Task: estimate the DFT (r2SCAN) result for Na₂ZnB₆O₁₁ (C2/c, monoclinic) (at 300 kelvin).
Answer: lattice thermal diffusivity 0.48 mm²/s and anharmonic linewidth/frequency (heat-capacity-weighted, %) 6.4